First-principles data

Crystal & Symmetry & Theory & Result \\
\hline
CuTaSe3 & Pnma & r2SCAN & elastic constant (C11) 65.3 GPa; elastic constant (C12) 29.2 GPa; elastic constant (C13) 32.0 GPa; elastic constant (C22) 128 GPa; elastic constant (C23) 18.3 GPa; elastic constant (C33) 60.1 GPa \\
In$_3$BiS$_4$ & Cc & r2SCAN+rVV10 & elastic constant (C11) 74.6 GPa; elastic constant (C12) 28.9 GPa; elastic constant (C13) 28.3 GPa; elastic constant (C22) 61.9 GPa; elastic constant (C23) 24.1 GPa; elastic constant (C33) 50.7 GPa \\
AlMn$_5$Cr$_4$ & P4/mmm & r2SCAN & elastic constant (C11) 116 GPa; elastic constant (C12) 80.3 GPa; elastic constant (C13) 50.8 GPa; elastic constant (C33) 156 GPa; elastic constant (C44) 98.0 GPa; elastic constant (C66) 94.4 GPa \\
Pt$_3$Ba$_8$Si$_{43}$ & R32 & r2SCAN & elastic constant (C11) 167 GPa; elastic constant (C12) 47.8 GPa; elastic constant (C13) 39.8 GPa; elastic constant (C33) 177 GPa; elastic constant (C44) 54.3 GPa; elastic constant (C14) -8.0 GPa \\
Zn$_3$Ni$_2$Hf$_3$ & P$\bar{6}$2m & r2SCAN & elastic constant (C11) 173 GPa; elastic constant (C12) 102 GPa; elastic constant (C13) 123 GPa; elastic constant (C33) 166 GPa; elastic constant (C44) 76.5 GPa \\
Rb$_2$CsSiF$_7$ & P4/mbm & r2SCAN & elastic constant (C11) 43.9 GPa; elastic constant (C12) 23.9 GPa; elastic constant (C13) 19.8 GPa; elastic constant (C33) 63.4 GPa; elastic constant (C44) 16.9 GPa; elastic constant (C66) 17.2 GPa \\
V4Mo2O13 & P1 & r2SCAN+U & elastic constant (C45) -1.3 GPa; elastic constant (C46) -5.4 GPa; elastic constant (C56) 4.9 GPa \\
Ga$_2$Y$_4$O$_9$ & P2$_1$/c & r2SCAN & elastic constant (C44) 64.2 GPa; elastic constant (C55) 64.6 GPa; elastic constant (C66) 67.3 GPa; elastic constant (C15) 10.8 GPa; elastic constant (C25) -0.8 GPa; elastic constant (C35) 7.4 GPa \\
niobium(IV) oxide & I4$_1$/a & r2SCAN & elastic constant (C16) -4.6 GPa \\
chromium dichloride & Pnnm & r2SCAN+U & elastic constant (C44) 11.6 GPa; elastic constant (C55) 8.1 GPa; elastic constant (C66) 17.1 GPa \\
RhMn$_4$V$_5$ & P4/mmm & r2SCAN & elastic constant (C11) 207 GPa; elastic constant (C12) 57.5 GPa; elastic constant (C13) 67.4 GPa; elastic constant (C33) 182 GPa; elastic constant (C44) 93.4 GPa; elastic constant (C66) 86.4 GPa \\
Al$_2$Ga$_4$O$_9$ & P$\bar{3}$c1 & r2SCAN & elastic constant (C11) 438 GPa; elastic constant (C12) 180 GPa; elastic constant (C13) 133 GPa; elastic constant (C33) 415 GPa; elastic constant (C44) 102 GPa; elastic constant (C14) 21.2 GPa \\
AuVTi$_2$ & P4$_2$/mmc & r2SCAN & elastic constant (C11) 272 GPa; elastic constant (C12) 93.5 GPa; elastic constant (C13) 77.1 GPa; elastic constant (C33) 282 GPa; elastic constant (C44) 67.6 GPa; elastic constant (C66) 64.3 GPa \\
Fe$_2$PO$_4$Cl & C2/c & r2SCAN+U & elastic constant (C46) 3.0 GPa \\
Zr2AuGa3 & Cm & r2SCAN & elastic constant (C46) -0.7 GPa \\
PtCoLa$_2$C & P4/mmm & r2SCAN & elastic constant (C11) 177 GPa; elastic constant (C12) 72.5 GPa; elastic constant (C13) 36.2 GPa; elastic constant (C33) 270 GPa; elastic constant (C44) 17.2 GPa; elastic constant (C66) 38.5 GPa \\
MnTi(BO3)2 & R-3 & r2SCAN+U & elastic constant (C11) 342 GPa; elastic constant (C12) 111 GPa; elastic constant (C13) 90.4 GPa; elastic constant (C33) 190 GPa; elastic constant (C44) 57.4 GPa; elastic constant (C14) 20.0 GPa \\
C$_4$H$_7$Al$_3$FN$_2$O$_{12}$P$_3$ & P$\bar{1}$ & r2SCAN+rVV10 & elastic constant (C11) 77.4 GPa; elastic constant (C12) 33.2 GPa; elastic constant (C13) 14.4 GPa; elastic constant (C22) 76.2 GPa; elastic constant (C23) 20.2 GPa; elastic constant (C33) 58.8 GPa \\
Fe$_6$Sr$_4$O$_{13}$ & Iba2 & r2SCAN+U & elastic constant (C44) 63.8 GPa; elastic constant (C55) 52.2 GPa; elastic constant (C66) 72.4 GPa \\
Ca2Pd5Zn4 & Fmmm & r2SCAN & elastic constant (C44) 23.6 GPa; elastic constant (C55) 36.8 GPa; elastic constant (C66) 31.8 GPa \\
AlPd$_8$V$_2$ & C2/m & r2SCAN & elastic constant (C46) -0.7 GPa \\
BiFe2Si2O9 & P1 & r2SCAN+U+rVV10 & elastic constant (C24) -6.7 GPa; elastic constant (C25) 1.4 GPa; elastic constant (C26) -4.0 GPa; elastic constant (C34) -3.3 GPa; elastic constant (C35) -0.5 GPa; elastic constant (C36) -0.9 GPa \\
Sr5InGa2 & I4/mcm & r2SCAN & elastic constant (C11) 36.3 GPa; elastic constant (C12) 23.9 GPa; elastic constant (C13) 17.4 GPa; elastic constant (C33) 40.1 GPa; elastic constant (C44) 18.9 GPa; elastic constant (C66) 22.5 GPa \\
Cu$_5$Pt$_4$Ge & P$\bar{1}$ & r2SCAN & elastic constant (C44) 81.1 GPa; elastic constant (C55) 57.7 GPa; elastic constant (C66) 56.3 GPa; elastic constant (C14) 11.6 GPa; elastic constant (C15) 24.3 GPa; elastic constant (C16) -13.9 GPa \\
indium(II) oxide & I4/mmm & r2SCAN & elastic constant (C11) 119 GPa; elastic constant (C12) 109 GPa; elastic constant (C13) 58.9 GPa; elastic constant (C33) 174 GPa; elastic constant (C44) 23.7 GPa; elastic constant (C66) 82.3 GPa \\
RuYPO & P4/nmm & r2SCAN & elastic constant (C11) 246 GPa; elastic constant (C12) 120 GPa; elastic constant (C13) 77.9 GPa; elastic constant (C33) 139 GPa; elastic constant (C44) 28.1 GPa; elastic constant (C66) 132 GPa \\
CoSc$_3$C$_4$ & Immm & r2SCAN & elastic constant (C44) 140 GPa; elastic constant (C55) 130 GPa; elastic constant (C66) 136 GPa \\
TaSnO$_3$ & C2 & r2SCAN & elastic constant (C44) 20.9 GPa; elastic constant (C55) 20.1 GPa; elastic constant (C66) 33.7 GPa; elastic constant (C15) -3.4 GPa; elastic constant (C25) -1.0 GPa; elastic constant (C35) -4.3 GPa \\
Sn$_2$PtIrMg$_4$ & P$\bar{6}$m2 & r2SCAN & elastic constant (C11) 201 GPa; elastic constant (C12) 121 GPa; elastic constant (C13) 27.7 GPa; elastic constant (C33) 165 GPa; elastic constant (C44) 44.3 GPa \\
Ru$_2$GeSb & Pmc2$_1$ & r2SCAN & elastic constant (C44) 75.6 GPa; elastic constant (C55) 120 GPa; elastic constant (C66) 87.9 GPa \\
PdFeTe$_4$ & P2/m & r2SCAN+rVV10 & elastic constant (C46) -9.0 GPa \\
IrFeZr$_2$ & Fm$\bar{3}$m & r2SCAN & elastic constant (C11) 265 GPa; elastic constant (C12) 120 GPa; elastic constant (C44) 54.7 GPa \\